First-principles data

Crystal & Symmetry & Case & Theory & Result \\
\hline
SrCo2PtO6 & C2/m & temperature: 300 & Boltzmann equation in r2SCAN & mean lattice thermal conductivity at 300 K by the Boltzmann equation in r2SCAN 18.09 W/(m K) \\
VSbO4 & Cc & - & r²SCAN & volume 12.5 Å³ per atom \\